Relaxed structures from a DFT study of these cases:
- C on O's site with added H near the interface of amorphous SiO2 on amorphous InGaZnO4
- C on O's site near the interface of amorphous SiO2 on amorphous InGaZnO4

They can include metastable forms and reference structures, such as a clean host or a free molecule. Learned potentials proposed many of the starting structures, and made any amorphous part.

A periodic cell (CGa20In20O149Si35Zn20, charge +5, net moment 1 μB), relaxed in r2SCAN:
245
Lattice="11 0 0 0 11 0 0 0 26.3236" pbc="T T T"
O 7.484 9.742 0.045
Zn 0.957 5.66 0.065
Si 9.12 9.885 0.08
O 4.715 10.26 0.155
O 6.766 1.807 0.437
Zn 9.01 1.817 0.514
O 2.211 2.383 0.541
O 4.663 3.568 0.485
O 1.857 7.42 0.508
O 9.76 8.374 0.582
Ga 6.31 0.064 0.695
O 2.108 10.337 0.772
O 9.459 0.091 1.047
In 5.402 5.586 0.958
O 9.274 6.384 1.439
O 6.359 7.443 1.4
C 9.307 7.639 1.53
O 8.986 3.536 1.574
Zn 2.989 3.821 1.629
O 1.102 4.698 1.72
Ga 1.976 8.753 1.821
In 1.836 1.127 2.089
Zn 5.229 8.918 2.09
Ga 10.641 3.704 2.362
O 6.241 10.532 2.482
O 10.985 1.864 2.582
O 4.006 5.262 2.578
O 8.892 8.226 2.621
O 3.555 8.289 2.564
O 6.697 4.857 2.789
Zn 7.52 2.936 2.864
O 3.173 0.055 3.233
O 5.606 2.508 3.178
In 7.256 6.796 3.235
O 0.881 9.12 3.312
O 2.424 2.979 3.535
Ga 5.136 4.194 3.648
Zn 1.558 4.889 3.813
O 10.62 4.647 3.941
Zn 3.915 6.97 3.909
In 5.024 0.735 3.973
O 8.186 1.412 4.021
Zn 7.65 10.491 4.022
In 10.293 1.045 4.349
Ga 2.127 10.093 4.409
In 10.148 8.212 4.457
O 5.72 7.378 4.556
O 2.458 6.166 4.903
O 8.533 6.697 4.934
O 9.485 10.13 5.002
O 1.267 0.597 5.223
Ga 2.387 2.208 5.235
O 6.151 10.55 5.246
O 4.732 4.598 5.387
O 3.04 8.903 5.434
In 9.273 4.652 5.482
O 7.35 3.754 5.641
O 4.016 1.507 5.673
O 9.908 2.506 5.835
O 0.159 7.291 5.995
Zn 6.893 6.786 6.093
Zn 4.967 9.233 6.09
In 7.851 1.748 6.203
Ga 3.17 5.078 6.333
Ga 1.968 7.668 6.342
O 1.955 3.619 6.39
Ga 5.794 3.977 6.783
Zn 9.854 10.367 7.059
O 6.286 8.219 7.253
O 6.059 2.157 7.381
O 2.917 6.527 7.441
O 8.006 0.081 7.532
Ga 4.487 1.106 7.476
O 9.412 5.366 7.454
Zn 10.665 2.542 7.563
Ga 10.231 7.076 7.622
O 4.194 10.281 7.63
O 6.621 5.455 7.691
O 9.231 8.612 7.777
O 4.126 4.151 7.889
O 1.453 8.736 7.887
In 1.917 10.695 7.95
Ga 7.529 9.364 7.983
O 10.912 0.599 8.122
O 2.759 1.564 8.1
O 8.615 2.657 8.32
Ga 2.435 3.339 8.372
Ga 8.035 4.453 8.61
O 0.634 3.59 8.844
Zn 5.829 7.04 8.79
O 0.325 6.617 9.027
Ga 6.788 1.789 9.201
In 2.331 7.303 9.37
O 5.093 0.986 9.505
O 4.324 7.97 9.641
Zn 9.682 1.264 9.656
Ga 10.8 4.998 9.691
O 6.926 9.323 9.733
O 6.628 3.576 9.808
Zn 4.832 4.361 9.798
In 4.796 9.934 9.779
O 2.54 10.505 10.024
O 8.98 5.07 10.091
O 3.14 3.278 10.219
O 7.867 0.978 10.511
O 3.496 5.801 10.549
O 6.299 6.377 10.608
Zn 0.873 9.821 10.716
In 3.087 1.342 10.811
O 10.294 10.759 10.946
In 8.376 9.781 11.153
O 1.567 8.185 11.309
O 9.951 2.518 11.426
O 0.581 5.171 11.363
Ga 7.952 6.014 11.37
Zn 2.42 4.5 11.537
Ga 4.725 6.899 11.463
O 8.992 7.514 11.728
In 7.888 2.748 11.827
O 4.719 8.612 12.217
O 4.122 0.355 12.285
O 1.558 1.678 12.268
Ga 10.791 1.154 12.427
O 5.93 2.397 12.453
In 0.215 7.009 12.474
Zn 10.723 3.974 12.641
O 7.545 4.678 12.565
O 7.595 9.639 13.044
O 4.463 5.718 13.081
In 2.812 8.969 13.127
Si 5.041 1.262 13.27
O 2.262 4.361 13.498
O 9.912 0.017 13.599
O 10.201 5.558 13.644
O 2.163 6.989 13.602
Zn 8.536 7.967 13.683
Ga 5.794 9.222 13.698
In 5.8 4.132 13.753
O 10.435 8.405 13.843
O 1.358 10.224 13.808
O 8.277 2.151 14.027
O 10.87 2.588 14.028
Si 3.067 5.708 14.008
O 5.924 0.163 14.059
Zn 7.88 0.255 14.241
O 4.236 2.353 14.18
In 2.12 2.336 14.257
O 6.641 7.61 14.278
Si 10.869 9.886 14.33
O 4.166 9.163 14.738
Si 9.527 2.56 15.009
Si 9.802 5.5 15.224
O 6.385 5.103 15.385
O 8.616 6.606 15.44
O 3.494 5.639 15.546
Si 6.948 6.578 15.534
O 9.251 4.032 15.583
O 10.462 10.004 15.892
O 0.118 5.791 16.091
O 9.804 1.541 16.218
O 1.917 2.021 16.198
Si 4.075 9.632 16.314
O 7.949 10.831 16.449
O 5.459 10.404 16.553
O 2.799 10.559 16.574
Si 9.569 0.033 16.765
O 4.424 3.639 16.941
O 6.502 7.279 16.901
Si 3.623 5.032 17.059
Si 2.449 0.99 17.298
O 4.09 8.339 17.256
Si 6.592 0.151 17.382
O 6.297 1.743 17.435
O 2.109 4.865 17.607
Si 0.639 5.555 17.607
Si 5.234 7.391 17.906
Si 4.97 2.531 17.988
O 3.779 1.449 18.125
O 4.495 5.965 18.055
O 0.734 7.034 18.247
O 9.872 10.801 18.31
O 1.301 0.763 18.394
O 10.588 4.632 18.419
O 6.707 10.521 18.859
Si 10.904 0.731 19.174
O 10.117 2.135 19.218
O 5.864 8.005 19.266
O 5.361 3.258 19.383
Si 10.391 3.641 19.683
Si 1.221 7.432 19.722
O 2.738 7.999 19.704
Si 5.999 9.502 19.905
O 4.47 9.916 20.274
O 0.262 8.557 20.365
O 0.757 3.557 20.546
O 3.227 4.359 20.474
O 0.196 0.157 20.646
O 9.16 4.143 20.623
Si 4.787 4.014 20.681
O 1.2 6.117 20.659
Si 3.441 8.838 20.897
O 5.519 5.446 21.009
Si 1.77 4.675 21.063
O 6.796 9.5 21.298
Si 0.687 9.786 21.334
O 2.276 9.658 21.668
O 4.204 7.737 21.855
O 4.943 3.059 21.984
Si 8.823 3.975 22.185
Si 5.119 6.454 22.21
O 6.128 0.798 22.517
O 7.523 3.076 22.473
O 1.832 4.673 22.687
Si 6.812 10.342 22.694
Si 6.117 2.365 22.847
O 10.944 9.69 22.751
O 10.141 3.372 22.924
O 8.617 5.417 22.912
O 6.461 6.962 22.975
O 8.4 10.628 22.955
O 8.923 8.059 23.122
O 4.315 5.541 23.323
Si 8.007 6.785 23.447
Si 9.503 9.554 23.4
Si 2.923 4.919 23.813
O 6.106 9.578 23.921
O 5.776 2.574 24.441
Si 10.486 3.275 24.482
O 0.73 2.267 24.711
O 3.015 3.536 24.659
O 2.327 6.122 24.828
O 2.953 0.753 24.996
O 2.958 8.974 25.012
O 9.789 9.863 24.972
O 7.876 6.751 25.1
Si 2.256 2.219 25.243
O 10.703 4.774 25.241
O 9.129 2.844 25.26
In 6.28 8.207 25.388
Si 2.958 7.453 25.586
Si 3.201 10.38 25.828
O 4.513 7.069 25.898
Si 5.953 3.038 25.963
O 6.79 4.45 26.08
In 8.75 4.947 26.082

A periodic cell (CGa20In20O149Si35Zn20, charge +5, net moment 1 μB), relaxed in r2SCAN:
245
Lattice="11 0 0 0 11 0 0 0 26.3236" pbc="T T T"
Zn 1.026 5.587 0.048
O 4.81 10.212 0.014
Si 9.336 9.928 0.094
O 7.708 9.873 0.224
O 6.814 1.759 0.484
O 2.126 2.171 0.533
O 4.647 3.44 0.549
O 1.997 7.332 0.538
Zn 8.933 1.835 0.59
O 9.943 8.411 0.634
O 2.152 10.138 0.618
Ga 6.299 0.02 0.751
O 9.963 0.186 0.909
In 5.374 5.533 0.972
O 9.303 6.416 1.405
O 6.427 7.422 1.375
C 9.385 7.671 1.527
O 8.976 3.548 1.628
Zn 2.926 3.563 1.649
In 1.205 0.694 1.652
O 1.137 4.63 1.703
Ga 2.107 8.672 1.833
Ga 10.626 3.772 2.405
O 3.912 5.34 2.486
O 6.21 10.568 2.532
O 8.911 8.244 2.592
Zn 5.51 8.76 2.569
O 3.644 8.447 2.708
O 0.123 2.006 2.797
O 6.539 4.801 2.762
Zn 7.432 3.032 3.027
O 2.851 0.33 3.095
In 7.409 6.602 3.139
O 0.864 9.229 3.192
O 5.556 2.493 3.299
Ga 4.772 4.094 3.638
O 2.779 3.364 3.723
Zn 1.612 5.066 3.719
In 4.8 0.708 3.877
O 10.658 4.818 3.92
Zn 3.974 6.921 3.854
O 8.196 1.488 4.078
Zn 7.566 10.609 4.18
O 5.833 7.5 4.277
Ga 2.046 10.261 4.341
In 10.143 8.311 4.428
In 10.292 1.142 4.468
O 2.45 6.333 4.896
O 8.552 6.778 4.909
O 9.455 10.204 5.029
Ga 2.367 2.316 5.223
O 5.956 10.565 5.186
O 1.232 0.705 5.345
O 4.741 4.834 5.35
In 9.366 4.803 5.524
O 2.917 9.13 5.467
O 7.406 3.943 5.577
O 3.928 1.49 5.678
O 9.935 2.672 5.865
Zn 6.88 6.994 5.973
O 0.115 7.381 5.994
In 7.852 1.952 6.21
Zn 4.807 9.389 6.182
Ga 3.154 5.207 6.325
Ga 1.926 7.792 6.306
O 1.953 3.731 6.403
Ga 5.814 4.154 6.704
Zn 9.795 10.46 7.088
O 6.223 8.337 7.192
O 6.026 2.339 7.271
O 2.915 6.684 7.413
O 7.925 0.194 7.468
Ga 4.484 1.216 7.487
O 9.433 5.501 7.499
Zn 10.624 2.631 7.623
O 6.619 5.613 7.647
Ga 10.233 7.233 7.658
O 4.116 10.388 7.702
O 9.16 8.723 7.812
O 4.109 4.284 7.858
O 1.36 8.834 7.877
In 1.904 10.788 7.874
Ga 7.447 9.489 7.971
O 10.864 0.689 8.149
O 2.742 1.664 8.172
O 8.559 2.784 8.264
Ga 2.425 3.455 8.34
Ga 8.003 4.594 8.587
Zn 5.788 7.166 8.758
O 0.629 3.691 8.851
Ga 6.841 1.914 9.126
O 0.31 6.742 9.07
In 2.33 7.44 9.346
O 5.17 1.105 9.364
Zn 9.721 1.258 9.705
Zn 4.827 4.434 9.746
Ga 10.784 5.099 9.675
O 4.32 8.118 9.663
O 6.883 9.417 9.733
O 6.623 3.693 9.767
In 4.767 10.106 9.914
O 2.472 10.567 9.979
O 8.969 5.119 10.097
O 3.137 3.378 10.211
O 7.894 1.072 10.462
O 3.479 5.901 10.487
O 6.289 6.473 10.585
In 2.959 1.434 10.717
Zn 0.875 9.853 10.734
O 10.261 10.735 10.981
In 8.356 9.767 11.157
O 10.004 2.527 11.432
O 0.571 5.216 11.352
Ga 7.926 6.064 11.354
Ga 4.7 6.969 11.417
O 1.562 8.218 11.361
Zn 2.435 4.612 11.51
O 8.976 7.554 11.733
In 7.946 2.814 11.797
O 4.294 0.395 11.935
O 1.543 1.568 12.275
O 4.663 8.615 12.272
O 6.008 2.433 12.433
Ga 10.755 1.129 12.454
O 7.536 4.728 12.544
In 0.162 7.02 12.461
Zn 10.836 3.974 12.668
O 4.385 5.68 13.037
Si 5.06 1.257 13.092
O 7.568 9.634 13.055
In 2.751 8.868 13.206
O 2.187 4.311 13.467
O 10.198 5.537 13.645
O 2.093 6.92 13.647
O 9.903 10.99 13.634
In 5.787 4.158 13.682
Zn 8.52 7.98 13.714
Ga 5.76 9.206 13.723
O 10.422 8.388 13.875
O 1.362 10.198 13.878
O 5.846 0.153 13.975
O 8.288 2.123 14.004
O 4.157 2.293 13.961
O 10.873 2.553 14.037
Si 3.013 5.636 14.004
Zn 7.82 0.256 14.234
In 2.099 2.264 14.247
O 6.626 7.603 14.297
Si 10.862 9.867 14.367
O 4.136 9.124 14.774
Si 9.518 2.529 15.007
Si 9.792 5.467 15.221
O 6.357 5.077 15.349
O 8.604 6.573 15.434
O 3.477 5.529 15.528
Si 6.937 6.544 15.532
O 9.229 4.001 15.57
O 10.461 9.977 15.928
O 0.102 5.725 16.109
O 9.787 1.519 16.227
O 1.959 1.97 16.192
Si 4.066 9.59 16.351
O 7.939 10.794 16.437
O 5.454 10.378 16.529
O 2.78 10.492 16.643
Si 9.555 0.01 16.777
O 4.441 3.563 16.949
O 6.504 7.212 16.918
Si 3.618 4.946 17.052
Si 2.438 0.947 17.322
O 4.118 8.302 17.295
Si 6.591 0.084 17.393
O 6.3 1.672 17.475
O 2.103 4.764 17.598
Si 0.637 5.466 17.617
Si 5.239 7.319 17.928
Si 4.97 2.462 18.014
O 4.477 5.901 18.037
O 3.767 1.393 18.157
O 0.766 6.94 18.258
O 9.839 10.778 18.325
O 1.256 0.775 18.393
O 10.582 4.559 18.443
O 6.718 10.41 18.849
Si 10.877 0.693 19.199
O 10.066 2.083 19.291
O 5.884 7.904 19.297
O 5.366 3.177 19.408
Si 10.367 3.594 19.727
Si 1.257 7.344 19.729
O 2.776 7.902 19.709
Si 6.025 9.408 19.924
O 0.3 8.484 20.343
O 4.497 9.83 20.276
O 3.225 4.236 20.503
O 0.206 0.081 20.648
O 0.74 3.493 20.576
Si 4.788 3.908 20.717
O 9.15 4.128 20.673
O 1.232 6.041 20.685
Si 3.473 8.749 20.901
O 5.51 5.345 21.022
Si 1.776 4.588 21.09
O 6.809 9.428 21.325
Si 0.724 9.71 21.317
O 2.312 9.594 21.647
O 4.221 7.652 21.872
O 4.955 2.939 22.012
Si 8.816 3.917 22.234
Si 5.139 6.364 22.224
O 7.522 3.003 22.509
O 6.169 0.694 22.616
O 1.844 4.578 22.715
O 0.01 9.575 22.742
Si 6.9 10.251 22.732
Si 6.13 2.272 22.899
O 10.139 3.293 22.942
O 6.495 6.871 22.937
O 8.497 10.56 22.889
O 8.623 5.328 23.029
O 8.966 7.973 23.117
O 4.337 5.439 23.333
Si 9.561 9.465 23.374
Si 8.008 6.737 23.476
Si 2.945 4.827 23.831
O 6.34 9.444 24.007
O 5.777 2.497 24.491
Si 10.493 3.2 24.498
O 0.727 2.168 24.683
O 3.011 3.456 24.707
O 2.365 6.045 24.835
O 2.964 0.662 24.926
O 3.062 8.857 24.923
O 9.853 9.798 24.94
O 7.899 6.728 25.131
Si 2.251 2.113 25.226
O 9.132 2.789 25.286
O 10.729 4.692 25.265
Si 3.049 7.366 25.571
In 6.378 8.222 25.611
Si 3.293 10.278 25.716
O 4.593 6.977 25.875
Si 5.95 2.971 26.013
In 8.742 4.907 26.041
O 6.771 4.393 26.104

A periodic cell (CGa20In20O149Si35Zn20, charge +6), relaxed in r2SCAN:
245
Lattice="11 0 0 0 11 0 0 0 26.3236" pbc="T T T"
Zn 1.024 5.587 0.037
O 4.791 10.216 0.032
Si 9.338 9.929 0.088
O 7.713 9.88 0.228
O 6.811 1.764 0.501
O 2.113 2.185 0.525
Zn 8.929 1.831 0.579
O 4.644 3.44 0.558
O 1.998 7.335 0.554
O 9.937 8.404 0.624
O 2.128 10.138 0.623
Ga 6.294 0.019 0.739
O 9.973 0.183 0.914
In 5.364 5.537 0.959
O 9.267 6.429 1.424
O 6.42 7.433 1.372
C 9.379 7.683 1.53
In 1.182 0.711 1.618
O 8.963 3.543 1.632
Zn 2.917 3.57 1.637
O 1.123 4.639 1.702
Ga 2.106 8.679 1.839
Ga 10.616 3.78 2.394
O 3.898 5.352 2.477
O 6.197 10.575 2.525
O 8.922 8.278 2.593
Zn 5.497 8.766 2.552
O 6.522 4.807 2.747
O 3.63 8.473 2.74
O 0.108 2.009 2.784
Zn 7.414 3.032 2.986
O 2.817 0.334 3.07
In 7.403 6.604 3.122
O 0.855 9.207 3.213
O 5.55 2.497 3.314
Ga 4.763 4.103 3.621
O 2.766 3.365 3.705
Zn 1.611 5.071 3.706
In 4.773 0.709 3.851
O 10.649 4.821 3.916
Zn 3.978 6.921 3.854
O 8.181 1.493 4.067
Zn 7.543 10.626 4.184
O 5.836 7.505 4.269
Ga 2.037 10.275 4.333
In 10.126 8.319 4.404
In 10.263 1.167 4.455
O 2.428 6.357 4.883
O 8.556 6.808 4.881
O 9.459 10.211 4.993
Ga 2.34 2.321 5.206
O 5.927 10.574 5.166
O 1.185 0.712 5.301
O 4.709 4.856 5.324
O 7.386 3.985 5.537
In 9.35 4.814 5.509
O 2.902 9.175 5.485
O 3.875 1.449 5.655
O 9.909 2.678 5.859
Zn 6.871 7.025 5.963
O 0.108 7.448 5.975
In 7.812 1.992 6.19
Zn 4.8 9.424 6.202
Ga 3.123 5.221 6.31
Ga 1.925 7.818 6.298
O 1.916 3.743 6.365
Ga 5.789 4.19 6.675
Zn 9.804 10.476 7.068
O 5.984 2.375 7.223
O 6.237 8.386 7.191
O 7.949 0.202 7.368
O 2.909 6.709 7.401
Ga 4.468 1.241 7.472
O 9.399 5.56 7.458
O 6.582 5.677 7.585
Ga 10.237 7.261 7.648
Zn 10.52 2.634 7.655
O 4.121 10.411 7.727
O 4.052 4.291 7.817
O 9.169 8.75 7.81
O 1.35 8.851 7.875
In 1.904 10.794 7.914
Ga 7.461 9.537 7.966
O 2.718 1.674 8.136
O 10.847 0.696 8.161
O 8.488 2.858 8.194
Ga 2.369 3.455 8.304
Ga 7.969 4.665 8.546
O 0.584 3.702 8.821
Zn 5.79 7.21 8.75
O 0.32 6.742 9.044
Ga 6.816 2.035 9.147
O 5.168 1.164 9.344
In 2.335 7.468 9.342
O 6.553 3.819 9.677
Zn 4.758 4.474 9.689
Ga 10.782 5.111 9.679
O 4.328 8.162 9.668
O 6.925 9.487 9.738
Zn 9.736 1.189 9.751
In 4.8 10.153 9.927
O 2.462 10.593 9.997
O 8.964 5.13 10.06
O 3.086 3.391 10.18
O 7.908 1.191 10.42
O 3.498 5.923 10.463
O 6.328 6.562 10.585
In 2.971 1.456 10.732
Zn 0.899 9.859 10.8
O 10.24 10.675 11.005
In 8.402 9.61 11.195
O 0.582 5.215 11.346
Ga 7.927 6.031 11.344
Ga 4.718 6.984 11.408
O 1.576 8.2 11.371
O 10.081 2.49 11.461
Zn 2.457 4.639 11.502
O 8.995 7.513 11.746
O 4.346 0.389 11.886
In 8.037 2.77 11.889
O 1.586 1.499 12.314
O 4.666 8.601 12.298
O 6.063 2.408 12.412
Ga 10.791 1.102 12.514
O 7.544 4.699 12.528
In 0.177 6.996 12.482
Zn 10.932 3.951 12.703
O 4.371 5.642 13.012
Si 5.107 1.237 13.061
O 7.59 9.583 13.086
In 2.764 8.829 13.245
O 2.178 4.277 13.456
O 10.213 5.498 13.649
In 5.782 4.131 13.66
O 2.096 6.883 13.659
Ga 5.773 9.174 13.746
O 9.92 10.952 13.661
Zn 8.527 7.926 13.768
O 4.189 2.284 13.906
O 10.427 8.351 13.893
O 1.369 10.154 13.901
O 5.867 0.129 13.957
O 8.329 2.081 14.027
Si 3.015 5.597 14.006
O 10.912 2.514 14.064
Zn 7.839 0.211 14.272
In 2.145 2.226 14.272
O 6.616 7.556 14.311
Si 10.871 9.825 14.398
O 4.152 9.11 14.796
Si 9.557 2.495 15.037
Si 9.809 5.436 15.228
O 6.366 5.025 15.335
O 8.605 6.53 15.426
O 3.492 5.477 15.522
Si 6.934 6.492 15.541
O 9.258 3.967 15.585
O 10.465 9.931 15.957
O 0.114 5.717 16.11
O 9.826 1.482 16.249
O 2 1.953 16.212
Si 4.088 9.578 16.375
O 7.956 10.782 16.447
O 5.473 10.379 16.527
O 2.797 10.472 16.668
Si 9.572 10.979 16.804
O 6.52 7.152 16.933
O 4.448 3.535 16.967
Si 3.623 4.916 17.062
O 4.154 8.289 17.311
Si 6.606 0.072 17.41
Si 2.459 0.926 17.351
O 6.318 1.658 17.506
O 2.105 4.748 17.599
Si 0.644 5.461 17.623
Si 5.258 7.287 17.946
Si 4.983 2.444 18.041
O 4.476 5.88 18.043
O 3.786 1.368 18.189
O 0.779 6.937 18.256
O 1.262 0.764 18.403
O 10.582 4.559 18.445
O 9.849 10.76 18.353
O 6.739 10.378 18.853
Si 10.884 0.692 19.216
O 10.072 2.081 19.29
O 5.904 7.874 19.312
O 5.371 3.173 19.431
Si 10.366 3.594 19.729
Si 1.261 7.347 19.729
O 2.784 7.895 19.713
Si 6.039 9.384 19.932
O 0.31 8.497 20.334
O 4.512 9.815 20.269
O 3.224 4.247 20.513
O 0.737 3.498 20.582
O 0.216 0.092 20.669
Si 4.784 3.91 20.731
O 9.143 4.125 20.67
O 1.225 6.048 20.689
Si 3.479 8.747 20.901
O 5.515 5.343 21.04
Si 1.771 4.596 21.093
O 6.814 9.414 21.339
Si 0.734 9.713 21.319
O 2.322 9.598 21.648
O 4.223 7.654 21.882
O 4.94 2.944 22.032
Si 8.808 3.918 22.229
Si 5.138 6.368 22.234
O 7.511 3.011 22.517
O 6.17 0.696 22.607
O 1.837 4.586 22.72
O 0.018 9.567 22.745
Si 6.904 10.257 22.733
Si 6.124 2.271 22.902
O 10.13 3.293 22.939
O 8.501 10.565 22.891
O 8.62 5.329 23.033
O 6.489 6.881 22.958
O 8.966 7.979 23.125
O 4.335 5.449 23.349
Si 9.567 9.47 23.37
Si 8.01 6.741 23.474
Si 2.941 4.833 23.831
O 6.337 9.472 24.023
O 5.774 2.48 24.501
Si 10.487 3.199 24.49
O 0.72 2.167 24.677
O 3.008 3.462 24.71
O 2.359 6.047 24.848
O 2.954 0.664 24.933
O 3.049 8.861 24.931
O 9.861 9.809 24.938
O 7.902 6.73 25.134
Si 2.245 2.119 25.216
O 9.126 2.789 25.285
O 10.721 4.689 25.268
Si 3.042 7.37 25.577
In 6.379 8.217 25.593
Si 3.28 10.281 25.721
O 4.588 6.987 25.88
Si 5.944 2.969 26.015
In 8.732 4.908 26.016
O 6.763 4.393 26.104

A periodic cell (CGa20In20O149Si35Zn20, charge +6), relaxed in r2SCAN:
245
Lattice="11 0 0 0 11 0 0 0 26.3236" pbc="T T T"
Zn 0.871 5.728 0.142
O 6.621 1.866 0.37
O 9.709 0.409 0.515
O 2.338 2.137 0.488
O 4.585 3.689 0.462
Ga 6.01 0.167 0.625
Zn 8.654 2.059 0.675
O 2.332 7.205 0.673
O 2.094 10.106 0.653
In 5.362 5.669 1.008
O 10.825 7.306 0.971
O 8.944 6.116 1.258
O 6.27 7.625 1.42
Zn 2.917 3.704 1.531
C 9.718 7.118 1.51
O 1.079 4.504 1.659
In 1.558 0.791 1.786
Ga 2.055 8.592 1.822
O 8.898 3.284 2.113
O 5.954 10.697 2.334
O 9.253 7.949 2.427
Ga 10.629 3.65 2.481
O 3.827 5.41 2.513
O 0.187 1.856 2.831
O 6.454 4.912 2.78
Zn 5.481 8.921 2.864
In 7.423 6.7 3.001
O 3.479 8.663 3.005
O 0.898 9.187 3.234
O 2.995 0.409 3.252
O 5.638 2.574 3.364
Zn 7.476 3.126 3.417
Ga 4.784 4.159 3.597
O 2.825 3.32 3.686
Zn 1.683 5.009 3.676
In 5.03 0.745 3.9
O 10.728 4.861 3.893
Zn 3.948 6.934 3.869
Ga 2.301 10.032 4.248
O 5.81 7.396 4.286
In 10.243 8.189 4.33
O 8.208 1.244 4.422
In 10.35 1.006 4.518
O 8.558 6.79 4.825
O 2.439 6.294 4.932
O 5.875 10.096 4.878
Ga 2.491 2.175 5.14
Zn 7.707 10.439 5.062
O 9.686 10.02 5.152
O 1.339 0.614 5.352
O 4.734 4.779 5.366
O 7.483 3.897 5.483
In 9.429 4.84 5.474
O 4.086 1.439 5.7
O 2.878 9.133 5.714
O 10.064 2.702 5.822
Zn 6.875 6.902 5.913
O 0.092 7.328 6.017
Ga 3.141 5.124 6.329
Zn 4.841 9.279 6.263
In 8.066 2.019 6.403
O 1.992 3.573 6.397
Ga 1.89 7.702 6.378
Ga 5.839 4.087 6.668
O 7.958 10.928 7.121
O 6.31 8.245 7.212
Zn 9.972 10.297 7.185
O 6.126 2.32 7.312
Zn 0.137 2.563 7.35
Ga 4.571 1.214 7.532
O 9.415 5.453 7.463
O 2.885 6.585 7.455
O 6.649 5.538 7.593
Ga 10.24 7.149 7.701
O 4.266 10.375 7.731
In 2.043 10.708 7.745
O 4.148 4.24 7.864
O 9.234 8.654 7.998
O 1.323 8.804 7.961
Ga 7.515 9.381 8.045
O 10.956 0.69 8.077
O 2.803 1.613 8.172
O 8.573 2.712 8.374
Ga 2.53 3.409 8.405
Ga 8.037 4.574 8.599
Zn 5.787 7.071 8.732
O 0.708 3.604 8.862
O 0.367 6.613 9.041
Ga 6.811 1.988 9.287
O 5.189 1.113 9.418
In 2.347 7.386 9.385
Zn 9.794 1.448 9.63
O 4.353 8.081 9.623
Ga 10.844 4.993 9.709
O 6.634 3.77 9.787
Zn 4.846 4.468 9.769
O 6.929 9.503 9.772
O 2.541 10.533 9.932
In 4.8 10.07 9.964
O 9.019 5.109 10.086
O 3.202 3.349 10.248
O 7.945 1.111 10.517
O 3.524 5.88 10.51
Zn 0.865 9.829 10.532
O 6.33 6.489 10.578
In 2.976 1.391 10.711
O 10.324 10.819 10.874
In 8.404 9.925 11.188
Ga 7.968 6.059 11.348
O 1.536 8.236 11.307
O 10.067 2.573 11.429
O 0.633 5.199 11.365
Ga 4.742 6.971 11.429
Zn 2.494 4.584 11.552
O 9.01 7.544 11.733
In 8.035 2.811 11.928
O 4.313 0.394 11.954
O 4.668 8.648 12.227
O 1.591 1.622 12.273
Ga 10.82 1.132 12.402
O 6.042 2.444 12.42
In 0.147 7.035 12.428
O 7.553 4.744 12.556
Zn 10.942 3.989 12.731
O 4.395 5.705 13.047
O 7.571 9.647 13.043
Si 5.087 1.277 13.091
In 2.729 8.909 13.151
O 2.208 4.331 13.51
O 9.897 10.994 13.535
O 10.228 5.551 13.643
O 2.099 6.951 13.589
In 5.788 4.172 13.687
Zn 8.513 7.987 13.689
Ga 5.745 9.233 13.716
O 1.354 10.243 13.848
O 10.428 8.405 13.856
O 5.865 0.172 13.976
O 8.308 2.125 14.03
O 4.188 2.323 13.956
O 10.898 2.543 14.049
Si 3.015 5.687 14.015
Zn 7.829 0.25 14.265
In 2.132 2.268 14.274
O 6.599 7.64 14.303
Si 10.851 9.893 14.323
O 4.098 9.154 14.735
Si 9.547 2.549 15.022
Si 9.79 5.502 15.211
O 6.336 5.109 15.351
O 8.586 6.598 15.388
O 3.452 5.638 15.547
Si 6.921 6.576 15.532
O 9.245 4.027 15.557
O 10.427 10.024 15.877
O 0.07 5.792 16.127
O 9.779 1.547 16.25
O 1.892 1.945 16.2
Si 4.036 9.597 16.324
O 7.92 10.82 16.419
O 5.429 10.383 16.48
O 2.74 10.479 16.647
Si 9.537 0.031 16.77
O 4.347 3.612 16.915
O 6.523 7.231 16.937
Si 3.582 5.028 17.065
Si 6.545 0.129 17.339
Si 2.396 0.932 17.331
O 6.247 1.718 17.34
O 4.122 8.312 17.266
O 2.067 4.88 17.622
Si 0.583 5.544 17.644
Si 4.924 2.486 17.928
Si 5.25 7.362 17.938
O 3.751 1.392 18.108
O 4.482 5.942 18.055
O 0.652 7.022 18.293
O 9.827 10.788 18.315
O 1.241 0.786 18.441
O 10.541 4.595 18.45
O 6.641 10.51 18.82
Si 10.837 0.711 19.215
O 10.018 2.103 19.299
O 5.357 3.164 19.325
O 5.871 7.997 19.303
Si 10.309 3.625 19.726
Si 1.211 7.406 19.746
O 2.681 8.085 19.661
Si 6.022 9.503 19.937
O 3.14 4.07 20.431
O 4.506 9.883 20.387
O 0.233 8.454 20.496
O 0.655 3.518 20.6
Si 4.719 3.851 20.626
O 1.329 6.053 20.613
O 0.119 0.075 20.67
O 9.119 4.188 20.703
O 5.342 5.33 20.889
Si 3.408 8.821 20.91
Si 1.754 4.573 21.052
O 6.919 9.627 21.279
Si 0.661 9.738 21.389
O 2.255 9.658 21.695
O 4.079 7.629 21.818
O 4.944 2.896 21.918
Si 5.015 6.343 22.101
Si 8.792 3.919 22.254
O 7.507 2.989 22.462
O 6.453 6.857 22.609
O 1.809 4.612 22.674
O 6.167 0.729 22.787
O 10.941 9.663 22.842
Si 6.831 10.258 22.783
Si 6.096 2.327 22.882
O 8.95 7.907 22.856
O 10.093 3.296 22.994
O 8.518 5.298 23.149
O 4.296 5.424 23.272
Si 7.875 6.795 23.301
O 8.405 10.476 23.294
Si 9.516 9.306 23.426
Si 2.91 4.801 23.8
O 6.113 9.285 23.823
O 5.716 2.743 24.419
Si 10.459 3.286 24.558
O 2.979 3.366 24.577
O 2.734 0.565 24.822
O 0.633 2.215 24.826
O 2.355 5.97 24.869
O 7.731 6.929 24.941
O 2.889 8.761 24.904
O 9.733 9.247 25.098
Si 2.202 2.079 25.179
O 10.73 4.816 25.178
O 9.073 2.984 25.371
Si 3.091 7.278 25.545
In 8.654 5.134 25.616
In 6.228 8.34 25.603
Si 3.118 10.21 25.628
O 4.657 6.933 25.716
Si 5.886 3.165 25.952
Si 8.996 10.295 26.02
O 6.789 4.515 26.148
O 4.668 10.208 26.134
O 7.45 10.059 26.293
